DFT results

We ran PET-OMat-S (machine-learned potential) on titanium boride (TiB$_{2}$) [R$\bar{3}$m] and found that its ΔE$_{f}$ is -0.67 eV/atom. When TiB2 (P6/mmm) is measured, the formation enthalpy is -293.3 kJ/mol, or -1.013 eV/atom.

When Mg$_{3}$Pd$_{4}$Pb$_{2}$ intermetallic [P$\bar{3}$m1] is calculated with vdW-DF-cx (remark: doubtful: it includes the strain energy of another functional's geometry), the ΔE$_{f}$ is -0.44 eV/atom.

When mercury zinc telluride (HgZnTe$_{2}$) [P3m1] is calculated with MS2 (remark: doubtful: it includes the strain energy of another functional's geometry), the ΔE$_{f}$ is -0.25 eV/atom.

When Fe$_{3}$CoPt$_{4}$ intermetallic [C2/m] is calculated with r2SCAN (remark: doubtful: it includes the strain energy of another functional's geometry), the ΔE$_{f}$ is -0.31 eV/atom.

We ran PBEsol on cubic perovskite PbMoO3 [Pm-3m] and found that its ΔE$_{f}$ is -1.66 eV/atom.

We ran GAM on BaLiZnAl intermetallic [R3m] and found that its ΔE$_{f}$ is 0.26 eV/atom.

When Hg1 Pb2 Se1 Te3 Zn1 [Pmm2] is calculated with HSE06, the ΔE$_{f}$ is -0.31 eV/atom.

When ScIrFeB2 [I-4m2] is calculated with RPA@PBEsol (remark: doubtful: it includes the strain energy of another functional's geometry), the ΔE$_{f}$ is -0.57 eV/atom.